Simulation summary

HISS gives a (110)-oriented surface of FrTlCl3 in Fm-3m, No. 225 (15.6 Å thick film) a CBM depth below vacuum of 4.4 eV.
DFT-r2SCAN gives Cu6InO8Cl in Fm-3m, No. 225 an a of 9.088 Å. In experiments on it, a = 9.166 Å (powder).
PET-OMAD-S (machine-learned potential) predicts that Pd substituting for Ti (Pd_Ti) in α-TiAu (1 out of 16) has a substitutional energy of 0.7 eV.
DFT-PBEsol gives a (001)-oriented surface of gadolinium niobate in P2/c, No. 13 (10.6 Å thick film) a magnetization M of 1.2 μ_B/atom.
DFT-PBEsol gives Co4Cu3 in R-3m, No. 166 a volume of 11 Å³ per atom.
SCAN+rVV10 gives TaW2B4 in Immm a density of states N(E) averaged over approximately EF ± 0.4 eV of 0.295 states/eV per atom.
BLYP gives a (11-20)-oriented film of SrCuAs (≈8-Å-thick layer with the outermost As substituted by Bi, indices in the ordered crystal's lattice basis) a density of states N(E) averaged over approximately EF ± 0.2 eV of 0.389 states/eV per atom.
AM05 predicts that a (110)-oriented surface of NiAu4Zn3 in P4/mmm, No. 123 (11.1 Å thick film) has a density of states N(E) averaged over approximately EF ± 0.2 eV of 0.383 states/eV per atom.
DFT-HSE06 gives a (100)-oriented surface of germanium selenide in Imm2, No. 44 (11.3 Å thick film) a ⟨dNN⟩ of 2.498 Å, an extent of the slab's atomic coordinates along the surface normal of 9.781 Å and a smallest interatomic separation of 2.250 Å.
MS1 gives MnNi3 in I4/mmm, No. 139 (remark: not the ground state) a density of states N(E) averaged over approximately EF ± 0.4 eV of 0.836 states/eV per atom, a spin polarization near the Fermi level of -41.59 % and a largest on-site spin moment of 3.550 μB. Experiment gives MnNi3 (Pm-3m) an ordered moment of 3.2 μB (for Mn, ordered alloy).
OFR2 gives Cd substituting for Zn (site 2 of 2) in Zn3Sn2O7 in Cmc21 (1 in 12) (remark: doubtful: it includes the strain energy of another functional's geometry) a substitutional energy of 0.8 eV.
DFT-PBEsol gives the (101) surface of Fe5Co3Pd2 in P4/mmm (8.1 Å film) a density of states N(E) averaged over approximately EF ± 0.2 eV of 0.769 states/eV per atom and a spin polarization near the Fermi level of -57.25 %.